First-principles data

1. rhombohedral CaCO$_{3}$(10$\bar{1}$4)/α-SeO$_{2}$(100) interface: r2SCAN+rVV10 with HSE06 band edges valence offset (film less substrate) 1.45 eV, conduction offset (film less substrate) 3.57 eV
2. cementite-type Cr$_{3}$C(001) on top of cubic CaO(100): r2SCAN+rVV10 with HSE06 band edges (remark: this method failed a lab check: a barrier's change between two metals on one substrate) electron barrier 1.26 eV, hole barrier 4.05 eV
3. F-43m CdS(110) on R-3m RbYS2(10-14): r2SCAN+rVV10 work of separation 0.653 J/m², shortest distance across 2.60 Å, interface dipole 1.73 eV
4. film of amorphous La$_{0.6}$Al$_{0.4}$O$_{1.29}$N$_{0.14}$ on 4H-SiC: r2SCAN with hybrid band edges (remark: a learned potential made the glass; this method failed a lab check: barrier for electrons) electron barrier 0.584 eV